Calculated properties

- ZrTi6N7 (space group I4/mmm): DFT (PBEsol) D(E) averaged from about 0.4 eV below to about 0.4 eV above EF 0.408 states/eV per atom
- rhombohedral Au1 Ga1 S2 (space group R-3m, #166), O_S, on 1 of 14 sublattice sites: DFT (PBEsol) substitution energy E_sub -0.87 eV
- (0001)-oriented rhombohedral Mo1 V4 surface (space group R-3m, #166), t_film = 17.4 Å: LDA (VWN) (remark: doubtful: it includes the strain energy of another functional's geometry) surface formation energy 3.26 J/m^2
- tetragonal Eu1 P2 Ru2 (space group I4/mmm, #139), Cu_Ru, on 1 of 10 sublattice sites: r2SCAN meta-GGA (remark: doubtful: it relaxed to a cell whose proportions differ from the given one's by over 8%) D(E) averaged from about 0.4 eV below to about 0.4 eV above EF 0.970 states/eV per atom, electron spin polarization in an energy window around EF 62.29 %, M_tot per cell 34.96 Bohr magnetons, highest spin moment of any atom 6.870 Bohr magnetons
- PbCd3SSe3 (space group Pmm2), Sb substituting for Pb, 1 in 4: DFT-LDA M_tot per cell 0.997 Bohr magnetons, highest spin moment of any atom 0.251 Bohr magnetons
- monoclinic Nb3 Ta3 W1 (space group Cm, #8): PET-OMAD-S (machine-learned potential) polycrystalline shear modulus in the Voigt-Reuss-Hill approximation 32.83 GPa, polycrystalline Young's modulus (Hill) 92.65 GPa, ω_max(Γ) of the simulation cell 201.4 cm⁻¹, energy of mixing ΔE_mix (reference states: Ta6W and Nb6W, both in space group C2/m) 6.572 meV/atom, polycrystalline Poisson's ratio ν (Hill average) 0.411, aggregate compressional wave velocity VP 3.973 km s⁻¹
- Ti2Ga (space group I4/mmm), W substituting for Ti, 1 in 18: HSE06 hybrid DFT D(E) averaged from about 0.4 eV below to about 0.4 eV above EF 0.476 states/eV per atom
- Ni2CuIn2 (space group P3m1): DFT (PBEsol) V/N 15.6 Å3/atom